DFT results

When monoclinic Hg<sub>4</sub>TeSe<sub>3</sub> [Pm, no. 6] is calculated with rVV10, the ΔE<sub>f</sub> is -0.07 eV/atom.

We ran GGA-PBEsol on Ge7S2SeTe4 [R3m] and found that its ΔE<sub>f</sub> is -0.15 eV/atom.

We ran mBEEF on tetragonal CaSr<sub>4</sub>S<sub>5</sub> [I4/mmm, no. 139] and found that its ΔE<sub>f</sub> is -2.41 eV/atom.

We ran HSE06 on monoclinic Sr<sub>2</sub>SiO<sub>4</sub> [P2<sub>1</sub>/m, no. 11] (remark: doubtful: it includes the strain energy of another functional's geometry) and found that its ΔE<sub>f</sub> is -3.06 eV/atom. Experiment gives Sr2SiO4 (phase not stated) a formation enthalpy of -2302.9 kJ/mol, or -3.4097 eV/atom (298 K).

When rhombohedral TlCdN<sub>3</sub>O<sub>6</sub> [R3, no. 146] is calculated with SevenNet-0 (machine-learned potential), the ΔE<sub>f</sub> is -0.50 eV/atom.

When Hf2AgCu [P4mm] is calculated with HSE06 (remark: doubtful: it includes the strain energy of another functional's geometry), the ΔE<sub>f</sub> is -0.11 eV/atom.

When NaC [Immm] is calculated with MS1, the ΔE<sub>f</sub> is 0.12 eV/atom. Experimentally, Na2C2 (I41/acd) has a formation enthalpy of 17.16 kJ/mol (298 K).

When rhombohedral IrAuS<sub>2</sub> [R-3m, no. 166] is calculated with HSE06, the ΔE<sub>f</sub> is -0.49 eV/atom.

When tetragonal Pd<sub>2</sub>YCa [P4/mmm, no. 123] is calculated with r²SCAN, the ΔE<sub>f</sub> is -0.82 eV/atom.

We ran HSE06 on trigonal IrRuSrO<sub>6</sub> [P312, no. 149] (remark: doubtful: it includes the strain energy of another functional's geometry) and found that its ΔE<sub>f</sub> is -1.36 eV/atom.

We ran optB88-vdW on rhombohedral Bi<sub>2</sub>CaLi<sub>4</sub> [R-3m, no. 166] and found that its ΔE<sub>f</sub> is -0.71 eV/atom.

We ran LDA on tetragonal Mo<sub>2</sub>Hf<sub>2</sub>C<sub>3</sub> [I4/mmm, no. 139] (remark: doubtful: it includes the strain energy of another functional's geometry) and found that its ΔE<sub>f</sub> is -0.56 eV/atom.